HSE06 hybrid DFT gives orthorhombic Nb4WCr3N4 in Amm2 (uniaxially strained by +1% along [100], zero transverse strain) a D(E) averaged from about 0.4 eV below to about 0.4 eV above EF of 0.275 states/eV per atom, an E_strain of 2.293 meV atom⁻¹ and a uniaxial stress σ (positive in tension) of 6.194 GPa. DFT (PBEsol) gives FeZn3O4 in Amm2 (spins parallel) a D(E) averaged from about 0.4 eV below to about 0.4 eV above EF of 0.363 states/eV per atom, a spin polarization near the Fermi level of -90.89 % and a maximum site-projected spin moment of 3.557 Bohr magnetons. DFT (PBEsol) gives tetragonal CdCrRh4Ga2 in P4/mmm (remark: doubtful: the average over energy may be far from the value at the Fermi level itself, and can even change the other way) a D(E) averaged from about 0.4 eV below to about 0.4 eV above EF of 0.555 states/eV per atom. WC predicts that trigonal TaWN2 in P-3m1 (using the TaNbN2 cell parameters) has a D(E) averaged from about 0.4 eV below to about 0.4 eV above EF of 0.375 states/eV per atom. r²SCAN+D3(BJ) gives orthorhombic Mo2ReSnS8 in Pmm2 (Pmm2 atomic arrangement with 57% mixed pairs) a D(E) averaged from about 0.4 eV below to about 0.4 eV above EF of 0.324 states/eV per atom. r2SCAN meta-GGA gives trigonal Ni8AuCuSn2 in P3m1 a D(E) averaged from about 0.4 eV below to about 0.4 eV above EF of 0.924 states/eV per atom. revTPSS predicts that trigonal PbCa2CuSi2O8 in P-3m1 (using the BaCa2CuSi2O8 cell parameters) has a D(E) averaged from about 0.4 eV below to about 0.4 eV above EF of 0.181 states/eV per atom, a spin polarization near the Fermi level of -99.70 % and a maximum site-projected spin moment of 0.713 Bohr magnetons. r2SCAN meta-GGA predicts that rhombohedral SrPd4O8 in R-3m ((0001)-plane biaxial strain: +3%, cell clamped out of plane) (remark: doubtful: the average over energy may be far from the value at the Fermi level itself, and can even change the other way) has a D(E) averaged from about 0.4 eV below to about 0.4 eV above EF of 0.720 states/eV per atom. LAK gives trigonal Ga4B2P5Sb in P3m1 a D(E) averaged from about 0.4 eV below to about 0.4 eV above EF of 0.107 states/eV per atom. SOGGA gives trigonal Ir2CoPdSi2 in P3m1 ((0001) biaxial strain, ε = -3%) a D(E) averaged from about 0.4 eV below to about 0.4 eV above EF of 0.623 states/eV per atom, a spin polarization near the Fermi level of -27.78 %, a maximum site-projected spin moment of 1.183 Bohr magnetons, an E_strain of 32.00 meV atom⁻¹ and an average of the two in-plane principal stresses (tension taken as positive) of -12.98 GPa. TPSS predicts that La2Pt in Pnma has a D(E) averaged from about 0.4 eV below to about 0.4 eV above EF of 1.012 states/eV per atom. HSE12s gives tetragonal Mn5Ga2Ge in I-4m2 ((001) biaxial strain, ε = -2%) (remark: not the ground state) a D(E) averaged from about 0.4 eV below to about 0.4 eV above EF of 0.376 states/eV per atom and a maximum site-projected spin moment of 4.182 Bohr magnetons. r2SCAN meta-GGA predicts that Hf2MnAu9 in P4/mmm (on the lattice of Nb2MnAu9) has a D(E) averaged from about 0.4 eV below to about 0.4 eV above EF of 0.682 states/eV per atom, a spin polarization near the Fermi level of -8.07 % and a maximum site-projected spin moment of 4.547 Bohr magnetons. DFT (PBEsol) gives triclinic La4Ni3PtO10 in P-1 ((001) biaxial strain, ε = -2%) a D(E) averaged from about 0.4 eV below to about 0.4 eV above EF of 0.188 states/eV per atom, a spin polarization near the Fermi level of -24.84 % and a maximum site-projected spin moment of 1.265 Bohr magnetons. HSE06 hybrid DFT gives Ti2FePd9 in P4/mmm (+1.5% shear strain between [001] and [100]) a D(E) averaged from about 0.4 eV below to about 0.4 eV above EF of 0.221 states/eV per atom, a spin polarization near the Fermi level of 0.92 %, a maximum site-projected spin moment of 3.943 Bohr magnetons, an E_strain of 1.169 meV atom⁻¹ and a σ_shear of 1.704 GPa. DFT (PBEsol) gives URh2Ge2 in I4/mmm (+2.4% uniaxial strain along [100]) a D(E) averaged from about 0.4 eV below to about 0.4 eV above EF of 1.597 states/eV per atom, a maximum site-projected spin moment of 1.970 Bohr magnetons, an E_strain of 2.854 meV atom⁻¹ and a uniaxial stress σ (positive in tension) of 2.532 GPa.